LAK gives N substituting for O in a TiN(001)/monoclinic HfO2(010)/TiN(001) stack carrying 3.7 extra O atoms per nm² (site in the monoclinic-phase HfO2 film with 3 Hf bonds, 4.3 Å from the electrode's outermost plane at interface 1, 9.4×10¹³ cm⁻²) (remark: one site in one model; another charge is nearly as low) a number of electrons the electrode gains from the defect, from Bader analysis of -0.37 and a Bader charge of the N atom of -1.79 e.